Simulation summary

Ag4 Sc2 Zn3 (Fmmm, no. 69) was studied in r2SCAN, where its imaginary dielectric function ε_2 (interband only) at 0.5 eV equals 71, its imaginary dielectric function ε_2 (interband only) at 0.75 eV equals 48, its imaginary dielectric function ε_2 (interband only) at 1 eV equals 33, its imaginary dielectric function ε_2 (interband only) at 1.25 eV equals 27, its imaginary dielectric function ε_2 (interband only) at 1.5 eV equals 18 and its imaginary dielectric function ε_2 (interband only) at 2 eV equals 14. Within r2SCAN+rVV10, Au1 Sb2 (Cmcm, no. 63) is found to have an imaginary dielectric function ε_2 (interband only) at 3 eV of 6.4 and an imaginary dielectric function ε_2 (interband only) at 5 eV of 3.5. Within r2SCAN, P1 S1 Y2 (P4/mmm, no. 123) is found to have an imaginary dielectric function ε_2 (interband only) at 3 eV of 4.5 and an imaginary dielectric function ε_2 (interband only) at 5 eV of 7.0. Within r2SCAN, Rh1 Si2 Ti2 (P4/mbm, no. 127) is found to have an imaginary dielectric function ε_2 (interband only) at 0.5 eV of 17, an imaginary dielectric function ε_2 (interband only) at 0.75 eV of 32, an imaginary dielectric function ε_2 (interband only) at 1 eV of 28, an imaginary dielectric function ε_2 (interband only) at 1.25 eV of 28, an imaginary dielectric function ε_2 (interband only) at 1.5 eV of 24 and an imaginary dielectric function ε_2 (interband only) at 2 eV of 23. Ge2 S3 Sn1 Y6 (C2/m, no. 12) was studied in r2SCAN, where its imaginary dielectric function ε_2 (interband only) at 3 eV equals 8.4 and its imaginary dielectric function ε_2 (interband only) at 5 eV equals 6.8. As2 Au1 Ca2 Cu1 (P6̄m2, no. 187) was studied in r2SCAN, where its imaginary dielectric function ε_2 (interband only) at 3 eV equals 16 and its imaginary dielectric function ε_2 (interband only) at 5 eV equals 6.7. Within r2SCAN, CaMg4Sn2 (P42/mnm) is found to have an imaginary dielectric function ε_2 (interband only) at 0.5 eV of 38, an imaginary dielectric function ε_2 (interband only) at 0.75 eV of 31, an imaginary dielectric function ε_2 (interband only) at 1 eV of 24, an imaginary dielectric function ε_2 (interband only) at 1.25 eV of 24, an imaginary dielectric function ε_2 (interband only) at 1.5 eV of 27 and an imaginary dielectric function ε_2 (interband only) at 2 eV of 28. Within r2SCAN, Fe1 Mg1 P2 Ru1 (I4̄m2, no. 119) is found to have an imaginary dielectric function ε_2 (interband only) at 0.5 eV of 53, an imaginary dielectric function ε_2 (interband only) at 0.75 eV of 35, an imaginary dielectric function ε_2 (interband only) at 1 eV of 21, an imaginary dielectric function ε_2 (interband only) at 1.25 eV of 21, an imaginary dielectric function ε_2 (interband only) at 1.5 eV of 19 and an imaginary dielectric function ε_2 (interband only) at 2 eV of 15.